We ran r²SCAN on LaMgO4Y (P2_1/c, No. 14) and found that its formation energy is -3.44 eV per atom. When ordered MgGe0.5Si0.5O3 (I4_1/acd, No. 142) (spin-unpolarized) is calculated with r²SCAN+U+rVV10, the formation energy is -2.70 eV per atom.